Calculated properties

* NiAs-type molybdenum mononitride [P63/mmc]: DFT (PBEsol) density of states within about 0.2 eV of the Fermi level 0.484 states/eV per atom, mean Fermi velocity 6.885 10⁵ m/s
* monoclinic SiSI2 [C2/m]: PET-OMAD-S (machine-learned potential) (remark: doubtful: it includes the strain energy of another functional's geometry) formation energy -0.09 eV/atom
* monoclinic HfSn2GeSi2N8 [Pm], +1.6% biaxial strain in the (001) plane, other dimensions held: r2SCAN meta-GGA calculated band gap 2.01 eV
* rhombohedral ordered In0.5Al0.5N [R3m]: rev-vdW-DF2 calculated smallest direct gap 0.809 eV [measured: In0.5Al0.5N (alloy, wurtzite, P63mc): optical gap = 2.56 eV (film, sputtered on sapphire, degenerate n-type 10^20-10^21 cm-3, Burstein-Moss shifted)]
* orthorhombic ordered In0.5Ga0.5N [Pmc21], -0.75% uniaxial strain along [010]: PET-MAD-S 1.6 (machine-learned potential) energy relative to the unstrained cell 0.515 meV/atom, uniaxial stress, positive in tension -1.641 GPa
* rhombohedral Be4CdS4Te [R3m]: DFT (PBE) formation energy -0.70 eV/atom
* HfC [P63mc]: PBE0@PBE calculated smallest direct gap 2.234 eV
* SnSiO4 [P321]: DFT (PBE) hole mass (harmonic mean over directions) 1.461 m_e
* tetragonal InScYN3 [I4mm]: DFT (PBEsol) elastic constant C13 116.6 GPa, elastic constant C33 285.3 GPa, elastic constant C44 111.8 GPa, Poisson's ratio (Hill average) 0.240, longitudinal speed of sound in a polycrystal 7.161 km/s, transverse speed of sound in a polycrystal 4.186 km/s
* Mg2TiSiO6 [Cm]: AM05 shear modulus (Hill average) 61.35 GPa, Young's modulus (Hill average) 155.7 GPa, Poisson's ratio (Hill average) 0.269, longitudinal speed of sound in a polycrystal 7.627 km/s, transverse speed of sound in a polycrystal 4.290 km/s
* tetragonal ZnCd2S3 [I-4m2], +3% biaxial strain in the (001) plane: optB88-vdW calculated band gap 1.08 eV
* TiSiC2 [P3m1], +1.5% biaxial strain in the (0001) plane, other dimensions held: PBE+D2 hole mass (harmonic mean over directions) 0.420 m_e, energy relative to the unstrained cell 7.182 meV/atom, mean in-plane stress, positive in tension 6.666 GPa
* NaBe4VO7 [P63mc]: PBE+U largest spin moment on one atom 0.000 μB
* monoclinic Bi2Sn2Ni3 [C2/m], +1.5% biaxial strain in the (001) plane: PET-OMat-S (machine-learned potential) volume 20.0 Å³/atom
* fcc nickel: DFT-LDA magnetic moment 0.56 μB/atom [measured: saturation moment per atom = 0.61 μB (fcc, 0 K)]
* monoclinic NiRuGeSi [P21], -1% uniaxial strain along [010]: DFT (PBE) energy relative to the unstrained cell 0.703 meV/atom, uniaxial stress, positive in tension -1.797 GPa